DFT results

With r2SCAN, we obtain for HfBC in P-6m2 (remark: doubtful: the cell and its end members may not have kept one structure) a mixing enthalpy with respect to P6/mmm HfB2 and P6/mmm HfC2 of 167.2 meV atom⁻¹.
Calculations on Hf2BC3 in Imm2 with r2SCAN (remark: doubtful: the cell and its end members may not have kept one structure) yield a mixing enthalpy with respect to P6/mmm HfB2 and P6/mmm HfC2 of 66.02 meV atom⁻¹.